DFT (PBEsol) run on ordered ScInTe₁.₇₅Se₀.₂₅ (#160) finished: unit cell dimension a = 8.124 Å, lattice parameter c = 24.05 Å, mass per unit volume = 5.839 g/cm³, avg. NN distance r_NN = 2.942 Å
SOGGA run on AlBiS (#36), -2% equibiaxial strain in (001) finished: cell volume per atom = 25.5 Å³/atom
PBEsol+DMFT run on PtRu5Al6 (Cmmm) finished: largest screened d-shell local moment in the paramagnetic phase = 0.114 μB, maximum instantaneous local moment of a d shell = 1.389 μB, m*/m_band = 1.165
SCAN+rVV10 run on Au2Ag3 (Immm) (remark: doubtful: it includes the strain energy of another functional's geometry) finished: formation energy = -0.08 eV atom⁻¹
DFT (PBEsol) run on MgHg3S4 (R3m) finished: cell volume per atom = 24.7 Å³/atom
v2-sregTM run on HfPtSe₂Te₂ (#164) finished: average DOS within approximately ±0.2 eV of the Fermi level = 0.188 states/eV per atom
DFT (PBEsol) run on VRuIrSi₃ (#25) finished: formation energy = -0.45 eV atom⁻¹
hybrid DFT (HSE06) run on MgScBi (#129) finished: average DOS within approximately ±0.2 eV of the Fermi level = 0.431 states/eV per atom
DFT (r2SCAN) run on SrMoCO₂ (#123) (remark: doubtful) finished: average DOS within approximately ±0.2 eV of the Fermi level = 0.405 states/eV per atom
DFT (PBEsol) run on NaLiWO₄ (#82), fixed NaLiCrO₄ cell (remark: doubtful) finished: directional harmonic mean hole mass ⟨1/m_h*⟩⁻¹ = 5.331 m0
DFT (PBEsol) run on CoAgNi₆ (#10) finished: formation energy = 0.16 eV atom⁻¹
DFT (r2SCAN) run on Zr3PtNiAgAl3 (P-62m) finished: mass per unit volume = 7.567 g/cm³, avg. NN distance r_NN = 2.630 Å, unit cell dimension a = 6.949 Å, lattice parameter c = 7.516 Å
hybrid DFT (HSE06) run on PbCd₃SeTe₃ (#25) finished: cell volume per atom = 36.5 Å³/atom
DFT (PBEsol) run on La₂O₃ (#62), +1% biaxial (100) strain at constant perpendicular cell length finished: directional harmonic mean hole mass ⟨1/m_h*⟩⁻¹ = 2.421 m0, energy relative to the unstrained structure = 1.882 meV/atom, mean in-plane stress σ_∥ (positive = tensile) = 2.091 GPa
DFT-LDA run on MgHg₂Se₃ (#164) finished: average DOS within approximately ±0.2 eV of the Fermi level = 0.460 states/eV per atom
DFT (PBEsol) run on VNi₂Al (#123), -2% equibiaxial strain in (001) finished: average DOS within approximately ±0.2 eV of the Fermi level = 0.917 states/eV per atom, mean Fermi speed = 3.114 10⁵ m/s, energy relative to the unstrained structure = 4.631 meV/atom, mean in-plane stress σ_∥ (positive = tensile) = -3.739 GPa
rVV10 run on C₁₇H₁₃F₃O₅S (#2), at 1 GPa (remark: without LO-TO splitting) finished: highest-frequency Γ mode without LO–TO splitting = 3168 cm⁻¹
DFT (PBEsol) run on Mn6S4SeTe (Cm) (remark: not the ground state) finished: cell volume per atom = 22.2 Å³/atom
DFT (r2SCAN) run on Sr₈RuRhO₁₂ (#148) (remark: doubtful) finished: electron effective mass = 6.19 m0
DFT (PBEsol) run on BaMgPH (#129), fixed BaMgAsH cell finished: theoretical electronic band gap = 1.34 eV
DFT (r2SCAN) run on ThZrTiO₆ (#8), [100] axis strained uniaxially by +0.8% (remark: doubtful) finished: electron effective mass = 3.86 m0
hybrid DFT (HSE06) run on Sc₃Ni₄Zn₂ (#12) finished: average DOS within approximately ±0.2 eV of the Fermi level = 0.366 states/eV per atom
DFT (PBEsol) run on MnFe₃Co₃Pt (#99), -1% equibiaxial strain in (001) (remark: not the ground state) finished: energy relative to the unstrained structure = 1.910 meV/atom, mean in-plane stress σ_∥ (positive = tensile) = -2.662 GPa
PET-OMat-S (machine-learned potential) run on Cu₂GeS₃ (#8), Imm2 ordering finished: total energy with respect to the Cc-ordered phase = -1.376 meV/atom